DFT results

Crystal	Symmetry	Case	Method	Remark	Result
CsRbV₂F₆	P6₃/mmc, No. 194	-	r2SCAN+U	-	largest atom-resolved magnetic moment 2.24 μB; μ_0M 0.00 T; energetic preference for ferromagnetism over the lowest-lying alternative ordering -94 meV per magnetic atom
MoPoO₅	P2₁/c, No. 14	-	r2SCAN	-	bulk modulus B 57 GPa
Bi2InTaO7	Imma	-	HSE06	-	ΔH_f -1.80 eV/atom
Fe6Co4AuGa	P4/mmm	(001) surface, slab: large	r2SCAN	-	E_ad of H using r²SCAN -0.28 eV; E_ad of N using r²SCAN -0.81 eV; difference in adsorption energies (H minus N) at the r²SCAN level 0.53 eV
ZnBe₃Se₄ (120) surface	Pmn2₁, No. 31	-	r2SCAN	-	E_surf 0.47 J/m^2
K₂BaGe₄B₁₄N₁₄	P1, No. 1	-	HSE06	-	computed E_g^SOC 1.63 eV
Ca₄Al₆O₁₃	I4̄3m, No. 217	-	PBEsol	-	shear modulus G 33 GPa; Young's modulus of elasticity 89 GPa
epsilon-CoSi	-	arsenic dissolved at low concentration	r2SCAN	-	heat of solution of arsenic on the silicon sublattice 0.64 eV; ΔH_sol(As on Si site) at saturation 1.05 eV; volume change per As atom substituting for Si 3.1 Å³; solute–vacancy binding energy of As substituting for Si 0.34 eV
Sc₃Ni₇B₂	P6₃/mmc, No. 194	face: (0 0 1)	r2SCAN	-	contribution of {001} to the surface area of the equilibrium crystal shape (ECS) 7 %
RbW2O6F	C2	-	r2SCAN+rVV10	-	ΔH_f -2.49 eV/atom
NaLiPtCuSn₂ (011) surface	P2₁/c, No. 14	-	r2SCAN	on (011), C next to Pt, O to Cu, Na and Sn	r2SCAN activation energy for CO₂ dissociation from the gas phase 0.17 eV; energy barrier for CO₂ dissociation from the molecularly adsorbed state (r²SCAN) 1.11 eV; r2SCAN transition-state energy for CO₂ dissociation 0.17 eV; r2SCAN dissociative adsorption energy of CO₂ (adjacent fragments) -0.55 eV
AgInSnSe₂S₂ (121) surface	Imma, No. 74	-	r2SCAN+rVV10	perhaps lowered by a distortion	E_surf 0.54 J/m^2
K₃Au	Cmce, No. 64	-	r2SCAN+rVV10	-	atomic volume 47.4 Å^3/atom
Sc₂Ti₅Al₁₃	P4/mmm, No. 123	-	r2SCAN	-	density ρ 3.43 g/cm³; energy above the convex hull of competing phases 110 meV per atom; cohesive energy of the solid 4.28 eV/atom; density of states at the Fermi energy 0.61 per eV per atom
Y₃PdCu (21̄1̄6) surface	R3, No. 146	-	r2SCAN	-	E_surf 1.10 J/m^2
Cu₃AsSeS₃	Cm, No. 8	-	HSE06	-	computed minimum direct band gap 0.59 eV; computed E_g^SOC 0.39 eV
In(IO3)3	R-3	-	r2SCAN	-	shear modulus G 17 GPa; Young's modulus of elasticity 44 GPa
Si2ON2	Pbcn	(100) surface	r2SCAN	perhaps lowered by a distortion	E_surf 2.36 J/m^2
YCu₃₁O₄₈	R3, No. 146	-	r2SCAN+U	-	ΔH_f -0.54 eV/atom
CaPbAlNbO₆	R3, No. 146	N on the O site (N_{O})	r2SCAN, against HSE06's band edges	-	E_C − E_D 2.98 eV; acceptor energy level E_A measured from the top of the valence band 1.02 eV; N defect level depth (deepest level) 1.02 eV
CuAlF₄	P2₁/c, No. 14	-	r2SCAN	-	shear modulus G 23 GPa; Young's modulus of elasticity 55 GPa
KLaTe₂ (101̄4) surface	R3̄m, No. 166	-	r2SCAN+rVV10	-	ionization energy 4.88 eV
MgHf₂B₃	P3̄m1, No. 164	-	r2SCAN	-	net magnetization 0.00 μ_B/atom
CaTa₂N₂ (011̄8) surface	R3̄m, No. 166	-	r2SCAN	-	work function 2.83 eV
B₂SO₆ (101) surface	I4̄2m, No. 121	-	r2SCAN+rVV10	-	E_surf 0.11 J/m^2
Mg₂PtGa₃	Cmcm, No. 63	-	r2SCAN	-	net magnetization 0.00 μ_B/atom
Sr3As2O6	R-3m	-	r2SCAN	-	shear modulus G 35 GPa; Young's modulus of elasticity 91 GPa
Zn₃BeSe₄	P4̄3m, No. 215	-	r2SCAN	-	shear modulus G 35 GPa; Young's modulus of elasticity 89 GPa
La₂CuPd₅S₈	Pmmm, No. 47	-	PBEsol	-	atomic volume 18.6 Å^3/atom
Ba₅Sc₂Sn₂O₁₁F₂	I4/mmm, No. 139	-	r2SCAN	-	computed E_g 2.39 eV
LaCuSe2	P21/c	-	a learned potential, on slabs that it relaxed and DFT didn't	-	average surface energy of the equilibrium crystal shape from slabs relaxed with a machine-learned potential rather than DFT 0.63 J/m^2; relative area of the predominant {hkl} family on the equilibrium crystal shape (ECS), from MLIP-optimized slabs without DFT reoptimization 40 %; flatness of the equilibrium crystal shape from slabs relaxed with a machine-learning potential rather than DFT 1.22; elongation of the Wulff construction from slabs optimized with a machine learning interatomic potential but not with DFT 1; sphericity Ψ of the Wulff construction from slabs optimized with a machine-learned interatomic potential and not with DFT 0.90
Mg₂AlGe₂P₅	C222₁, No. 20	-	HSE06's gap, shifted by Allen-Heine-Cardona theory (r2SCAN) and a learned potential's expansion (of a structure that only it relaxed)	-	band gap energy E_g at T = 300 K (phonons calculated with r2SCAN) 1.95 eV